formula; case; functional; remark; result
a-InGaO (In:Ga = 3:1); "Ga atom (bonded to 4 O; to 6 O without the defect; 2.49 Å from the defect) at an O vacancy holding one H (charge +1; as H on metal; the missing O was bonded to 3 In and 1 Ga; nearest metals In at 2.0 Å, In at 2.4 Å, Ga at 2.5 Å, In at 2.6 Å and In at 2.8 Å)"; HSE06 on r2SCAN geometries; "such values missed their lab check; a learned potential made the glass; includes a lasting rearrangement of the glass"; quadrupole coupling C_Q of ⁷¹Ga 28.3 MHz
amorphous In-Zn oxide (In:Zn = 1:2); O atom (neighbours Zn at 1.97 Å (which has 4 O), Zn at 2.02 Å (4 O), Zn at 2.12 Å (5 O), In at 2.44 Å (6 O)), defect-free, quenched sample 3, 1 eV broadening, energy scale calibrated to ZnO's measured peak; r2SCAN with half a core hole; "such values missed their lab check; a learned potential made the glass"; "onset of the O K-edge absorption (where the cross-section reaches 0.25 Mb) 531.10 eV; centroid of the O K-edge absorption (over 528 to 548 eV) 538.27 eV; peak energy of the O K-edge absorption (1st of 4 peaks) 533.3 eV; peak energy of the O K-edge absorption (2nd of 4 peaks) 534.8 eV; peak energy of the O K-edge absorption (3rd of 4 peaks) 538.4 eV; peak energy of the O K-edge absorption (4th of 4 peaks) 546.9 eV"
a-InZnO (In:Zn = 1:3); hydroxyl's O at interstitial H (charge +1); r2SCAN ΔSCF; "a learned potential made the glass; without the cell's charged background, about 0.2 eV higher per unit of positive charge; some sites include a lasting rearrangement of the glass"; core-level O 1s binding-energy shift (relative to its element's mean in the defect-free film, mean over the 12 sites where it's bonded to 3 Zn) 1.48 eV
substitutional chlorine impurity (Cl_O) in amorphous In-Ga-Zn-O of composition In:Ga:Zn = 1:1:2; at an O site originally bonded to Zn at 1.93 Å, Zn at 2.01 Å, In at 2.08 Å, Zn at 2.11 Å; DD-PBE0; "a learned potential made the glass; not checked against measurements; one site in one model; includes a lasting rearrangement of the glass"; Fermi level, counted upwards from the conduction band minimum, at which the ion takes two electrons and parts into a neutral O vacancy and a distant ion (charge +1) -0.05 eV
SiO₂ on fully strained Si₀.₇₅Ge₀.₂₅(001) (a_∥ = a_Si); Si dangling bond (backed by two Si and one Ge, a model of the Pb1 centre) with added S near the interface, 1.0 Å into the Si0.75Ge0.25 from interface 1; HISS; "one site in one model; a lower structure may be missing; the passivant also bonds to other atoms; its rebonding leaves an atom further out short of a bond; its depth differs with its charge; the same calculation in HSE06 missed its lab check"; "transition level above valence band of Si0.75Ge0.25 (+1/0) 0.11 eV; transition level above valence band of Si0.75Ge0.25 (0/-1) 1.10 eV"
polar Pca2_1 Hf₀.₅Zr₀.₅O₂(001) slab between the Hf faces of two HfN(111) electrodes shorted together; 8 cation planes thick, ordered alloy, rock-salt HfN strained to fit the film, abrupt single-domain model, polarization counted from cubic fluorite, polarized from bottom to top, with one O moved from the film's outermost layer into the electrode at the top interface, one per 79 Å², neutral cell; PBEsol on r2SCAN+rVV10 geometries; "the same calculation in r2SCAN+rVV10 missed its lab check; the electrode is strained by up to 5.3%; the film became distorted at an interface"; energy to move that O into the electrode 6.42 eV
indium(III) phosphide (InP); Tc incorporated on the In sublattice (TcIn), net spin 2 μB at charge +2 and 1 μB at charge +1; HSE06; such energies were too low in their lab check; "vertical emission energy if radiative (electron capture at charge +2) 1.21 eV; vertical photoionization energy (hole release from charge +2) 0.14 eV"
HBr adsorbed on bare Cu(110); coverage 0.93 per nm², reacted: split into Br (on Cu) and H (on Cu), 1 Br-H bond opened; r2SCAN+rVV10; -; nonlocal dispersion term of the adsorption energy -0.20 eV
C on O's site near the interface of amorphous Al2O3 on amorphous InGaZn4O7; 0.3 Å into the amorphous Al2O3 from interface 1; r²SCAN; "one site in one model; one charge is only metastable; the same calculation in HSE06 missed its lab check"; transition level above valence band of amorphous InGaZn4O7 (0/-1) 1.91 eV
clean (100) surface of tungsten; one impact of a neutral 25 eV He atom, incident along the normal, on a line that passes 1.86 Å from W at the top and 1.99 Å from W at the top, slab at 0 K, depths below the host's highest atom, negative above it; r2SCAN molecular dynamics; one trajectory, not a mean; kinetic energy of the slab (at 456.3 fs) 4.18 eV
zircon (ZrSiO₄); F-H pair (F_O–Hᵢ), charge +1, spin 1/2, about C1 symmetry, nucleus: F with 1 Si at 1.66 Å and 2 Zr at 2.35 to 2.54 Å, part of the defect, 2.35 Å from the atom with the most spin; HSE06; "this charge is never the stable one; in a test radical the isotropic part was over 25% off the all-electron value"; "isotropic ¹⁹F hyperfine coupling a -4.26 MHz; axial ¹⁹F hyperfine coupling b (A∥ = a + 2b) 12.3 MHz"
amorphous In-Ga oxide (In:Ga = 2:1); "O atom (bonded to 2 In and 1 Ga; 2.84 Å from the defect) at an O vacancy holding one H (charge +1; as H on metal; the missing O was bonded to 2 In and 2 Ga; nearest metals Ga at 1.8 Å, Ga at 2.6 Å, In at 2.7 Å, Ga at 3.5 Å and Ga at 3.5 Å)"; LAK on r2SCAN geometries; "such values missed their lab check; a learned potential made the glass; includes a lasting rearrangement of the glass"; quadrupole coupling C_Q of ¹⁷O 5.44 MHz